With r2SCAN, we obtain for a (010) surface slab of Ir$_2$Pt (thickness ≈ 12 Å, Cu substituted for the outermost Ir) a work function φ of 5.03 eV.
With PBEsol, we obtain for the (010) face of CoSn$_4$ (Ccce) (11.5 Å thin film) a work function φ of 4.24 eV.
Calculations on the (001) face of AuAl$_8$ (I4/mmm) (6.0 Å thin film) with LDA yield a work function φ of 4.68 eV.
Calculations on the (110) face of Nb$_5$Mo (P4/mmm) (6.9 Å thin film) with PBEsol yield a work function φ of 4.65 eV.
With r2SCAN+SOC, we obtain for the (11-20) surface of Ti6Ta2Mo (P-3) (15.7 Å film) a work function φ of 3.49 eV.
With PBEsol, we obtain for the (110) face of ScHfRuCo (F-43m) (6.7 Å thin film) a work function φ of 4.29 eV.
Calculations on the (10-10) face of Mg$_3$PtAl$_3$Ge$_2$ (P-62m) (5.8 Å thin film) with v2-sregTM yield a work function φ of 4.17 eV.
Calculations on the (110) surface of VPt8 (I4/mmm) (5.9 Å film) with HSE06 yield a work function φ of 5.49 eV.
Calculations on the (001) face of NbGe (P2$_1$3) (10.2 Å thin film) with PBEsol yield a work function φ of 4.14 eV.
Calculations on a (110) surface slab of Zr$_2$FeIn (about 9 Å thick, orientation given in the ordered crystal's axes, with tin in place of the outermost indium) with HSE06 yield a work function φ of 3.98 eV.
With r2SCAN, we obtain for the (100) face of U$_2$Pt$_2$In (P4/mbm) (3.8 Å thin film) (remark: not the ground state) a work function φ of 3.42 eV.
Calculations on the (100) face of Ga$_3$NAsSb (Imm2) (11.2 Å thin film) with LDA yield a work function φ of 4.65 eV.
Calculations on the (0001) face of Au$_3$In$_3$Sb (R-3) (11.2 Å thin film) with r2SCAN yield a work function φ of 4.26 eV.
With HSE06, we obtain for the (110) face of NbRu$_2$RhAl$_2$ (P4mm) (8.6 Å thin film) a work function φ of 4.59 eV.
With optB88-vdW, we obtain for the (001) face of IrRh$_2$ (I4$_1$/amd) (5.7 Å thin film) a work function φ of 5.10 eV.
Calculations on the (100) surface of BaRu2Ge2 (Fddd) (11.0 Å film) with BEEF-vdW yield a work function φ of 3.92 eV.